{"compound": "60 nm of Ge with 2×10¹⁹ cm⁻³ P on 1×10¹⁶ cm⁻³ Ga, after 27 s at 633 °C", "method": "VASP (r2SCAN) with the Fermi model", "active dopant conc. (surface) [10¹⁹ cm⁻³]": 1.93}
{"compound": "annealed (1250 °C/0.004 s) Si stack of 33 nm at 4×10²⁰ P/cm³ over 1×10¹⁸ B/cm³", "method": "r2SCAN solubility by mass action in a pair-diffusion simulation", "active dopant conc. (surface) [10¹⁹ cm⁻³]": 30.5}
{"compound": "annealed (1188 °C/0.001 s) Si stack of 32 nm at 4×10²⁰ P/cm³ over 4×10¹⁸ In/cm³", "method": "r2SCAN solubility by mass action in a pair-diffusion simulation", "active dopant conc. (surface) [10¹⁹ cm⁻³]": 26.8}
{"compound": "60 nm of Ge with 3.2×10²⁰ cm⁻³ P on 1×10¹⁷ cm⁻³ Al, after 0.03 s at 800 °C", "method": "VASP (PBE)", "active dopant conc. (surface) [10¹⁹ cm⁻³]": 12.1}
{"compound": "Ge junction formed by a 200 s drive-in at 700 °C from a 60 nm layer with 3×10²⁰ cm⁻³ Ga into a background doping of 1×10¹⁷ cm⁻³ Sb", "method": "VASP (LDA)", "active dopant conc. (surface) [10¹⁹ cm⁻³]": 27.5}
{"compound": "Si:As (45 nm, [As] = 4×10²⁰ cm⁻³) on Si:B ([B] = 3×10¹⁷ cm⁻³) after a 1250 °C/0.001 s anneal at 5× the interstitial level", "method": "r2SCAN solubility by mass action in a pair-diffusion simulation", "active dopant conc. (surface) [10¹⁹ cm⁻³]": 23.6}